First-principles data

| crystal | space group | functional | max. principal RI (λ = 1550 nm) |
|---|---|---|---|
| Sr4(CN2)N2 | Pnma | r2SCAN with the gap of HSE06, with independent particles | 2.28 |